Calculated properties

crystal & symmetry & theory & remark & result \\
\hline
intermetallic Ta$_{2}$Mo$_{3}$Ni & R$\bar{3}$m, #166 & MACE-MPA-0 (machine-learned potential) & - & elastic tensor component C$_{44}$ 57.71 GPa; Poisson's ratio from the Hill-averaged bulk and shear moduli 0.367; longitudinal sound speed in the polycrystalline material 5.249 km/s; S-wave velocity of the polycrystalline material 2.406 km/s; Debye temperature (elastic) 320.6 K \\
NbFePbSrO$_{6}$ & F$\bar{4}$3m, #216 & PET-OMat-S (machine-learned potential) & not the ground state & Debye temperature (elastic) 476.3 K \\